HSE06 ΔSCF on r²SCAN+rVV10 geometries run on hydroxylated (001) face of anatase-phase TiO2 bearing 4.7 terminal OH groups per square nanometer, N atom (bonded to 2 C, and to Ti of the surface) of intact adsorbed imidazole, areal coverage of 0.78 per square nanometer (remark: the real surface's full reconstruction is left out) finished: N 1s binding energy (referenced to the vacuum level of the adsorbate-free surface, calibrated to one measured line) = 405.11 eV
r²SCAN on HSE06 geometries run on HfZrO4 (hafnium zirconate) in Pc, N–Ga complex (N_{O}–Ga_{Hf}), ferroelectric orthorhombic phase with alternating (001) planes of Hf and Zr, q = -1, S = 1/2, at the O site neighboring 2 Hf and 1 Zr at 2.11 Å on average, near-C1 symmetry (remark: this charge is never the stable one) finished: total gallium spin population = -0.01 electrons, total hafnium spin population = -0.01 electrons, total nitrogen spin population = 0.86 electrons, total oxygen spin population = 0.16 electrons, total zirconium spin population = -0.01 electrons
r²SCAN run on CoSi2 in Fm-3m, interstitial Cr (remark: not checked against measurements) finished: dissolution energy of Cr, referenced to bulk Cr = -0.52 eV
HSE06+rVV10 on r²SCAN+rVV10 geometries run on one strontium atom on an unsupported, defect-free monolayer of GaSe (remark: not checked against measurements) finished: energy barrier for passing through the monolayer from the landing site = 2.07 eV
HSE06 ΔSCF on r²SCAN+rVV10 geometries run on HfO2(-111) (monoclinic, hydroxylated, 2.3 terminal OH nm⁻² + 2.3 bridging OH nm⁻²), C atom (in C16H40N4Ta; bonded to 2 H, N and C; one of 6 alike) of reacted Ta(NtBu)(NEt2)3 (turned into C16H40N4Ta (with H from the slab, on O)), areal coverage of 0.57 per square nanometer (remark: not checked against measurements; other products may be lower) finished: core-level C 1s binding-energy shift (relative to C bonded to 2 H, N and C in gaseous Ta(NtBu)(NEt2)3, a mean over 6 such atoms) = -0.49 eV
ωB97M-V without VV10//ωB97X-D3(BJ) run on gaseous Cu(acac)(C2Me2), name: (acetylacetonato)(2-butyne)copper (remark: not checked against measurements) finished: mean electronic polarisability at zero frequency = 21.3 Å3
r²SCAN+rVV10//rev-vdW-DF2 run on reaction Al(N(CH3)2)I2* → Al(N(CH3)2)I* + I* on Al/Cu-terminated η2-CuAl(001) (axes b < c < a) (remark: the same calculation in rev-vdW-DF2 missed its lab check) finished: Ea from the adsorbed reactant = 0.38 eV, transition-state energy referenced to the vapor-phase reactant = -2.60 eV
r²SCAN run on amorphous InGaZnO_x (In/Ga/Zn molar ratio 3/2/1), Zn atom (with a share of the trapped electrons; neighbours O at 1.96, 2.01 and 2.15 Å; nearest metal Ga at 2.70 Å; 2.2 Å from the defect) at interstitial H (charge -1; as a hydroxyl; nearest metals Zn at 2.2 Å, Zn at 2.4 Å, Zn at 2.5 Å, In at 3.0 Å and In at 3.1 Å) (remark: a learned potential made the glass; the structure isn't a minimum in HSE06; it may ionize in a larger cell; metals trap two of the electrons, and in HSE06 such forms are almost never as stable as charge +1) finished: ns(defect) − ns(no defect) within the same atom's sphere = 0.05
HSE06 ΔSCF on r²SCAN geometries run on gallium zinc oxide (amorphous, 1 Ga per 5 Zn), Zn atom (neighbours O at 1.97, 2.01 and 2.07 Å; H at 1.62 Å; nearest metal Zn at 2.82 Å; 1.62 Å from the defect) at interstitial H (charge -1; as H on metal; nearest metals Zn at 1.6 Å, Zn at 1.7 Å, Zn at 2.5 Å, Zn at 3.0 Å and Ga at 3.0 Å) (remark: not checked against measurements; a learned potential made the glass; usually not the lowest form at this charge; includes a lasting rearrangement of the glass; without the cell's charged background, about 0.2 eV higher per unit of positive charge) finished: EB(Zn 2p) − ⟨EB(Zn 2p, defect-free film)⟩ = 0.00 eV
RPBE//r²SCAN+rVV10 run on (-111) face of β-ZrF4, reaction Zr* + 4 F* + 4 HI(g) → Zr vacancy + ZrI4(g) + 4 HF(g) at a top Zr atom (originally bonded to 6 F), cell area 1.80 nm² (remark: r2SCAN+rVV10 missed its lab check on which materials etch) finished: overall energy of reaction per atom etched = 1.92 eV
HSE06 on r²SCAN geometries run on indium gallium oxide (amorphous, 1 In per 2 Ga), Ga atom (neighbours O at 1.81, 1.85 and 1.87 Å; H at 1.59 Å; nearest metal In at 3.35 Å; 1.59 Å from the defect) at an O vacancy holding one H (charge -1; as H on metal; the missing O was bonded to 3 Ga; nearest metals Ga at 1.6 Å, Ga at 2.1 Å, Ga at 2.9 Å, In at 3.1 Å and In at 3.4 Å) (remark: such values missed their lab check; a learned potential made the glass; metals trap two of the electrons, and in HSE06 such forms are almost never as stable as charge +1; includes a lasting rearrangement of the glass) finished: ⁷¹Ga quadrupole coupling C_Q (eQV_zz/h) = 19.0 MHz, EFG tensor asymmetry = 0.53
TASK run on O vacancy with added 2 H near the interface of SiO2 on the polar faces of 4H-SiC, depth 0.7 Å in a-SiO2 from interface 2, on C-face 4H-SiC (000-1) (remark: one site in one model; one charge is only metastable; the passivant doesn't stay bonded at the defect; its depth differs with its charge; the same calculation in HSE06 missed its lab check) finished: thermodynamic transition level ε(+2/0) relative to the 4H-SiC valence band maximum = -1.57 eV, thermodynamic transition level ε(+1/0) relative to the 4H-SiC valence band maximum = -4.64 eV
r²SCAN with HSE06 band edges run on anosovite-type tritantalum pentanitride, Pb substitutional on Ta, 8f position, 6-fold N coordination at mean distance 2.09 Å, μi set to the elemental phases (remark: not checked against measurements) finished: defect formation energy E^f for a mid-gap Fermi level = 7.80 eV, energetically most favorable charge state, Fermi level halfway between VBM and CBM = -1 e
HSE06 run on a Si dangling bond (backed by three O) with added Br near the interface of SiO2 on Si0.75Ge0.25(001) strained to Si, 3.6 Å into the amorphous SiO2 from interface 2 (remark: one site in one model; the site was built around H, so may be tight; a lower structure may be missing; not checked against measurements) finished: dissociation energy for release of a free Br atom, defect charge q = 0 in both initial and final states = 4.19 eV, E_bind(Br) (relative to the isolated atom, εF at the VBM of Si0.75Ge0.25, positive if exothermic) = 4.19 eV, energy cost of removing the bound Br as a free atom with EF at mid-gap of Si0.75Ge0.25 = 4.19 eV, Eb vs. free Br atom (EF = Ec of Si0.75Ge0.25, > 0 if bound) = 4.19 eV
HSE06 on r²SCAN geometries run on amorphous InGaZnO_x (In/Ga/Zn molar ratio 3/1/1), Ga atom (bonded to 6 O; to 5 O without the defect; 2.45 Å from the defect) at an O vacancy holding two H (charge +2; as one H on metal and a hydroxyl; the missing O was bonded to 2 In and 1 Ga; nearest metals Ga at 1.7 Å, In at 2.3 Å, In at 2.9 Å, In at 3.3 Å and Zn at 3.4 Å) (remark: such values missed their lab check; a learned potential made the glass; includes a lasting rearrangement of the glass) finished: ⁷¹Ga quadrupole coupling C_Q (eQV_zz/h) = -23.4 MHz
r²SCAN ΔSCF run on underdense amorphous InGaZnO4 of density 4.75 g/cm³, O atom (of a hydroxyl; neighbours Ga at 1.88 Å (which has 4 O), In at 2.14 Å (4 O); H at 0.967 Å; 0.97 Å from the defect) at two interstitial H from a split H2 (charge 0; as one H on metal and a hydroxyl; the metals nearest to either H are Zn at 1.9 Å, In at 1.9 Å, Ga at 2.4 Å, In at 2.5 Å and Zn at 3.2 Å) (remark: a learned potential made the glass) finished: EB(O 1s) − ⟨EB(O 1s, defect-free film)⟩ = 2.79 eV